With GW (G0W0 from r2SCAN), we obtain for triclinic NbSi₁₅N₁₆O₈ (space group P1) a theoretical widest gap near the Fermi level of 2.950 eV and a theoretical gap between filled and empty levels of 2.713 eV.
Calculations on W substituting for Mg in chalcopyrite magnesium germanium arsenide (substitution level 1/10) with DFT (LDA) (remark: doubtful) yield a theoretical widest gap near the Fermi level of 0.295 eV.
With DFT (r2SCAN), we obtain for a 2D form of Pd₂Se₃ a theoretical widest gap near the Fermi level of 0.588 eV and a theoretical gap between filled and empty levels of 0.588 eV.
With DFT-PBEsol, we obtain for B substituting for Zn in rhombohedral Zn₃Ga₂Se₆ (space group R3) (substitution level 1/9) a theoretical widest gap near the Fermi level of 0.971 eV and a theoretical gap between filled and empty levels of 0.000 eV.